{"compound": "amorphous MoO3 surface (4.1 OH nm⁻²) representing the native oxide on Mo relative to the amorphous SiO2 surface (4.1 OH nm⁻²)", "system": "initial uptake of (ethylcyclopentadienyl)(pyrrolyl)ruthenium with no inhibitor, precursor gas at 10 Pa", "method": "transition-state theory on optB88-vdW//r2SCAN+rVV10 (no better than guessing on published processes)", "remark": "r2SCAN+rVV10 missed its lab check on sticking probabilities; first steps on ideal surfaces, not a film's selectivity; one patch of a glass that a learned potential made; the limits are for a further step that takes 1 s or no time; the slab has a lower form; this approach missed its lab check on selectivity; uptake on SiO2 is rough; uptake on oxidised Mo is rough", "lower limit of log10 of the uptake rate on oxidised Mo over that on SiO2 (250 °C)": 0.0, "upper limit of log10 of the uptake rate on oxidised Mo over that on SiO2 (250 °C)": 2.4}